- Al5Co4W (P4/mmm): HSE06 (remark: doubtful: the cells may be in different spin or electronic states, so their differences needn't come from the stated change) density of states within about 0.2 eV of the Fermi energy 0.169 states/eV per atom
- TaTiMoPd (P4mm), on the lattice of HfTiMoPd: optB88-vdW density of states within about 0.2 eV of the Fermi energy 0.841 states/eV per atom, average vF 3.383 10⁵ m/s
- Cd4FeHf (F-43m): BLYP (remark: not the ground state) density of states within about 0.2 eV of the Fermi energy 0.666 states/eV per atom, electron spin polarization in an energy window around EF 13.43 %, maximum spin magnetic moment on a single atom 2.422 μ_B
- YRu2GeSi (I4mm): LDA density of states within about 0.2 eV of the Fermi energy 0.538 states/eV per atom
- ordered Sn0.5Ge0.3Si0.2 (Imm2): PBEsol density of states within about 0.2 eV of the Fermi energy 0.092 states/eV per atom
- Ti4C3Sb (R-3m): PBEsol density of states within about 0.2 eV of the Fermi energy 0.675 states/eV per atom
- PdRuZr4 (P4/mmm): WC density of states within about 0.2 eV of the Fermi energy 0.837 states/eV per atom
- HgCaGe (P4/nmm): PBEsol density of states within about 0.2 eV of the Fermi energy 0.295 states/eV per atom, energy relative to the P63/mmc phase 57.15 meV atom⁻¹
- PdZr2Si2 (Immm), under 3 GPa: r2SCAN+rVV10 density of states within about 0.2 eV of the Fermi energy 0.556 states/eV per atom
- Al5TaTi4 (P4/mmm): r²SCAN density of states within about 0.2 eV of the Fermi energy 0.718 states/eV per atom
- Co4WTa5 (P4/mmm): vdW-DF3-opt1 density of states within about 0.2 eV of the Fermi energy 1.052 states/eV per atom
- Ba2LaCoO6 (Fm-3m), +2% biaxial strain in the (001) plane: SCAN density of states within about 0.2 eV of the Fermi energy 0.589 states/eV per atom, electron spin polarization in an energy window around EF -99.91 %, maximum spin magnetic moment on a single atom 1.343 μ_B
- Ga2CuHf (Cmcm), under 2 GPa: r²SCAN density of states within about 0.2 eV of the Fermi energy 0.424 states/eV per atom
- Nb2PdSe6 (C2/m), -1% biaxial strain parallel to (100): SG4 density of states within about 0.2 eV of the Fermi energy 0.229 states/eV per atom
- Re2V2C3 (C2/m): mBEEF density of states within about 0.2 eV of the Fermi energy 0.465 states/eV per atom
- TiCuB (P-3m1): PBEsol density of states within about 0.2 eV of the Fermi energy 0.475 states/eV per atom
- SrP (P63/mmc), input structure: wurtzite (B4): r²SCAN density of states within about 0.2 eV of the Fermi energy 1.657 states/eV per atom, average vF 1.848 10⁵ m/s, energy relative to the C2/m phase 446.8 meV atom⁻¹
- Ga2S2Te (R-3m), -3% biaxial strain parallel to (0001): r2SCAN+D4 density of states within about 0.2 eV of the Fermi energy 0.224 states/eV per atom
- ScIrCoB2 (I-4m2): r2SCAN+SOC density of states within about 0.2 eV of the Fermi energy 0.421 states/eV per atom
- CdCu7 (Fm-3m), uniaxial strain ∥ [001]: +1.5%: PBEsol density of states within about 0.2 eV of the Fermi energy 0.313 states/eV per atom, E_strained − E_unstrained 0.565 meV atom⁻¹, axial stress under uniaxial loading (tensile positive) 1.067 GPa
- Ru3Pt (Imm2): r²SCAN density of states within about 0.2 eV of the Fermi energy 1.045 states/eV per atom, average vF 4.017 10⁵ m/s, GH 147.5 GPa, Young's modulus (Voigt–Reuss–Hill average) 384.0 GPa, νH 0.301, polycrystalline longitudinal elastic wave velocity vl 5.910 km s⁻¹
- Pd8AgAu (P2/m): PBEsol density of states within about 0.2 eV of the Fermi energy 1.724 states/eV per atom
- SnAg (Pm-3m): revTPSS density of states within about 0.2 eV of the Fermi energy 0.351 states/eV per atom, average vF 12.39 10⁵ m/s
- barium digermanide (P-3m1): r²SCAN density of states within about 0.2 eV of the Fermi energy 0.096 states/eV per atom
- Pd2LaCaAs2 (P-3m1), -0.75% biaxial strain parallel to (0001): r²SCAN density of states within about 0.2 eV of the Fermi energy 0.233 states/eV per atom, E_strained − E_unstrained 1.982 meV atom⁻¹, ⟨σ∥⟩ (tension positive) -1.920 GPa
- Mn4V3Si (R-3m), uniaxial strain ∥ [1-100]: +2%: PBEsol density of states within about 0.2 eV of the Fermi energy 0.588 states/eV per atom, electron spin polarization in an energy window around EF -44.57 %, maximum spin magnetic moment on a single atom 0.526 μ_B, E_strained − E_unstrained 4.203 meV atom⁻¹, axial stress under uniaxial loading (tensile positive) 6.133 GPa
- PdAl8 (I4/mmm): r²SCAN (remark: doubtful) density of states within about 0.2 eV of the Fermi energy 0.391 states/eV per atom
- SnCo3Mn2 (P-3m1), lattice fixed to that of Mn2Co3Ge: PBEsol density of states within about 0.2 eV of the Fermi energy 0.294 states/eV per atom, electron spin polarization in an energy window around EF 98.87 %, maximum spin magnetic moment on a single atom 2.859 μ_B
- TiWCa2O6 (C2/m): HISS density of states within about 0.2 eV of the Fermi energy 0.292 states/eV per atom
- PdLa2As2 (P63/mmc), under 1 GPa: PBEsol density of states within about 0.2 eV of the Fermi energy 0.232 states/eV per atom
- Ag8Ge (I4/mmm): r2SCAN+rVV10 density of states within about 0.2 eV of the Fermi energy 0.231 states/eV per atom
- InSc2N (R-3m), [0001] axis strained by +2%, remaining dimensions unchanged: r²SCAN density of states within about 0.2 eV of the Fermi energy 0.502 states/eV per atom, average vF 4.694 10⁵ m/s, E_strained − E_unstrained 4.210 meV atom⁻¹, axial stress under uniaxial loading (tensile positive) 4.071 GPa